Mo₃Si₅C₈ (#160); HSE06; electronic density of states near the Fermi level (within about 0.4 eV) 0.230 states/eV per atom
NbMo4 (I4/m), Zr substituting for Nb, 1 in 5; MS0 (remark: doubtful: it includes the strain energy of another functional's geometry); ΔE_sub 0.34 eV
chalcopyrite-type CuPN₂, Nb(Cu), 1 in 10; HSE06; ΔE_sub 3.05 eV
Sc3Hf2ZrN6 (C2/m), (010) surface, 4.8 Å film; optB88-vdW; WF 3.25 eV
AlAg₂ (#189), neutral Ag(Al) (site 2 of 2), 27-atom cell, Al-rich; LDA (remark: doubtful: it includes the strain energy of another functional's geometry); defect formation energy 0.03 eV
PbGeP₂O₈ (#15), neutral v(Ge), 48-atom cell, from the pure elements; HSE06 (remark: doubtful: it includes the strain energy of another functional's geometry); defect formation energy 13.08 eV
In7AlAs8 (Pmm2), neutral Al-on-In antisite (site 2 of 5), 32-atom cell; r2SCAN; theoretical maximum bandgap in the neighbourhood of the Fermi energy 0.387 eV; theoretical energy gap between occupied and unoccupied states 0.387 eV
TaLaN₂O (#69); r2SCAN; strong-absorption onset (α = 10 μm⁻¹) 1.805 eV; reflectance (589 nm) 31.15 %; index of refraction n for 589 nm light 3.359; k (589 nm) 0.718; index of refraction n for 193 nm light 2.231; k (193 nm) 1.082
Sn₂VBaF₈ (#2), (110) surface plane, 10.4 Å film; HISS (remark: doubtful: the run may have ended in a false, metastable or unconverged electronic or spin state); net spin moment 0.19 μ_B/atom
Ni3InSnS2 (R-3m), neutral In vacancy, 28-atom cell, from the pure elements; PBEsol (remark: doubtful); defect formation energy 1.55 eV
Al₃Pd₂Co (#123); optB86b-vdW; electronic density of states near the Fermi level (within about 0.4 eV) 0.424 states/eV per atom; DOS spin polarization near EF 4.67 %; largest local magnetic moment (spin contribution) 0.471 μ_B
VTa₂N₃ (#187), O(N) (next to 6 Ta), 1 in 12; PBEsol; ΔE_sub -0.69 eV